{"compound": "(110)-oriented Fe surface", "space_group": "Im-3m, no. 229", "system": "film 13.6 angstroms in thickness", "method": "DFT (PBEsol)", "net magnetization [μB/atom]": 2.17}
{"compound": "(11-20)-oriented CuTa surface", "space_group": "R-3m, no. 166", "system": "film 8.4 angstroms in thickness", "method": "DFT (PBE)", "work function Φ [eV]": 3.75}
{"compound": "AlGaInScO6", "space_group": "Cm, no. 8", "method": "DFT-LDA", "electron effective mass m* [m0]": 0.35}
{"compound": "Ni2Cu3", "space_group": "C2/m", "system": "(001) surface, 11.8 Å film", "method": "DFT-LDA", "calculated band gap [eV]": 0.00}
{"compound": "TaMo", "space_group": "Pm-3m", "method": "DFT (PBEsol)", "remark": "doubtful: it includes the strain energy of another functional's geometry", "ΔE_mix vs. Im-3m Mo and Im-3m Ta [meV per atom]": -191.5}
{"compound": "2H-MoSe2", "system": "neutral lithium interstitial defect (Li_i), 24-atom supercell, Se-rich conditions", "method": "MACE-MPA-0 (machine-learned potential)", "remark": "doubtful: it includes the strain energy of another functional's geometry", "defect formation enthalpy ΔH_f [eV]": -0.90}
{"compound": "PtCs2C2", "space_group": "P-3m1, no. 164", "system": "iridium on the platinum site (Ir_Pt), 1 of 6 replaced", "method": "DFT (r2SCAN)", "remark": "doubtful", "ΔE_sub [eV]": 1.75}
{"compound": "(100)-oriented Pb4SSe2Te surface", "space_group": "C2/m, no. 12", "system": "film 7.1 angstroms in thickness", "method": "DFT (PBEsol)", "⟨d_NN⟩ [Å]": 2.836, "film thickness measured between the outermost atomic centers [Å]": 6.559, "minimum interatomic distance [Å]": 2.663}
{"compound": "zinc-blende GaSb", "space_group": "F-43m", "method": "PBE+D3", "remark": "doubtful", "polycrystalline P-wave velocity [km/s]": 3.918, "transverse wave speed c_T in a polycrystalline solid [km/s]": 2.110, "Debye temperature derived from elastic moduli [K]": 226.1, "observed": "longitudinal speed of sound = 4.3 km/s, transverse speed of sound = 2.52 km/s, Debye temperature = 266 K"}
{"compound": "(010)-oriented GaPd2 surface", "space_group": "Pnma, no. 62", "system": "film 4.1 angstroms in thickness", "method": "PET-OMat-S (machine-learned potential)", "E_surf [J/m2]": 1.34}
{"compound": "(10-10)-oriented wurtzite CdS surface", "system": "film 10.9 angstroms in thickness", "method": "PET-OMat-S (machine-learned potential)", "E_surf [J/m2]": 0.32}
{"compound": "Ta3Mo", "space_group": "Fm-3m", "method": "DFT (PBEsol)", "ρ [g/cm3]": 15.63, "⟨d_NN⟩ [Å]": 2.804, "lattice parameter a [Å]": 6.475, "mean interatomic distance between molybdenum and its 8 nearest neighbouring atoms [Å]": 2.804, "mean interatomic distance between tantalum and its 8 nearest neighbouring atoms [Å]": 2.804}
{"compound": "Sn3S5Se", "system": "iodine on the sulfur site (I_S) (site 1 of 2) in a sheet, 5% I doping", "method": "DFT (PBE)", "calculated largest E_g near the Fermi energy [eV]": 1.266, "calculated energy of the lowest unoccupied state relative to the highest occupied state [eV]": 0.000}
{"compound": "(100)-oriented In2TeS surface", "space_group": "Pmn2_1, no. 31", "system": "film 6.3 angstroms in thickness", "method": "DFT (PBEsol)", "calculated band gap [eV]": 0.18}
{"compound": "Sb2STe2", "space_group": "R3m, no. 160", "system": "nanosheet, 2-layer slab", "method": "HSE03", "remark": "doubtful", "ionization potential [eV]": 4.34}
{"compound": "NiAs-type SnCu", "space_group": "P63/mmc", "system": "(11-20) surface, 8.2 Å film", "method": "DFT (r2SCAN)", "average DOS within approximately ±0.2 eV of the Fermi level [states/eV per atom]": 0.418}